Calculated properties

[DFT (LDA)] La2Ni2Ga (P4/mbm), (100) surface, 10.8 Å film: WF = 2.80 eV
[HSEsol] Pt2Ni8Ga (C2/m), (100) surface, 12.3 Å film: WF = 4.66 eV
[DFT-HSE06] orthorhombic Al5BaZn2 (100) (Immm), 4.2 Å thick film: WF = 3.90 eV
[DFT-PBEsol] tetragonal FeTi2 (110) (I4/mmm), 8.3 Å thick film: WF = 4.16 eV
[DFT-r2SCAN] tetragonal As2LaNi (100) (P4/nmm), 5.9 Å thick film: WF = 3.70 eV
[DFT-HSE06] ScPd, (110) film, about 9 Å thick, with Y for the outermost Sc: WF = 2.35 eV
[DFT-r2SCAN] monoclinic C2PS3Y6 (010) (C2/m), 11.3 Å thick film: WF = 2.21 eV
[DFT-HSE06] SrCo2Sb2 (I4/mmm), (100) surface, 8.6 Å film: WF = 4.37 eV
[DFT-HSE06] Heusler NbNi2Sn (110), 8.7 Å thick film: WF = 4.58 eV
[DFT-HSE06] orthorhombic AuCs2O4Pd (010) (Amm2), 5.2 Å thick film: WF = 3.53 eV
[DFT-HSE06] rhombohedral Al3Ga2 (10-11) (R-3m), 7.5 Å thick film: WF = 4.24 eV
[DFT-r2SCAN] Nb2Ni6Ta5, (10-11)-cut slab, ~8 Å thick, indexed on the ordered crystal's axes, outermost Nb replaced by Ti (remark: doubtful): WF = 4.27 eV
[DFT-r2SCAN] CaF6In, (001)-cut slab, thickness t ≈ 13 Å: WF = 10.06 eV
[BLYP] cubic BRh6Ti2 (111) (Fm-3m), 4.5 Å thick film: WF = 4.48 eV
[DFT-PBEsol] K2IrO4 (C2/m), (001) surface, 5.8 Å film: WF = 3.00 eV
[OFR2] Pt2Sn5 (R-3m), (10-11) surface, 11.7 Å film: WF = 4.17 eV
[DFT-r2SCAN] rhombohedral AgTe6Ti3 (10-10) (R-3), 7.6 Å thick film: WF = 4.85 eV
[DFT-r2SCAN] Ti4Ru5Ge (P4/mmm), (101) surface, 9.0 Å film: WF = 3.62 eV
[DFT-r2SCAN] PtGaSi (P4/nmm), (100) surface, 10.2 Å film: WF = 4.77 eV
[BEEF-vdW] Cs2Rh2NiS4, (110) film, about 8 Å thick (on the ordered crystal's own axes), with O for the outermost S (remark: doubtful): WF = 2.81 eV
[DFT-PBEsol] tetragonal CoPt2 (110) (I4_1/amd), 4.0 Å thick film: WF = 4.99 eV
[DFT-HSE06] InTi3, (10-10)-cut slab, thickness t ≈ 10 Å (remark: doubtful: the cells may differ in a second way, such as a distortion that only some of them made, so their differences needn't come from the stated change): WF = 4.23 eV
[HISS] tetragonal Ag3Pt2 (001) (I4/mmm), 10.3 Å thick film: WF = 4.26 eV
[DFT-HSE06] tetragonal CoCuNi (110) (P4mm), 5.2 Å thick film: WF = 4.26 eV